First-principles data

orthorhombic K2TeS2 [Imm2, no. 44]
functional: r2SCAN+rVV10
formation energy per atom: -0.95 eV per atom

monoclinic LiBr3·H2O [Cm, no. 8]
functional: r2SCAN+rVV10
formation energy per atom: -0.94 eV per atom

cristobalite-type boron arsenate
functional: DFT (PBEsol)
calculated minimum vertical gap between the valence and conduction bands: 5.05 eV

cubic calcium telluride [F-43m, no. 216]
functional: r2SCAN+rVV10
mass density: 3.19 g/cm³
cohesive energy of the solid: 3.96 eV per atom
expt.: CaTe (B1, Fm-3m): density = 4.33 g/cm³; CaTe (Fm-3m): cohesive energy = 662 kJ/mol, or 3.43 eV per atom (heats of formation)